| Crystal | Symmetry | Method | Remark | Magnetization M [Bohr magnetons per atom] |
|---|---|---|---|---|
| W3Te2S4 | C2 | r2SCAN+rVV10 | - | 0.00 |
| Mo12ZrLu6EuO48 | P1 | r²SCAN | the magnetic order is undecided | 0.10 |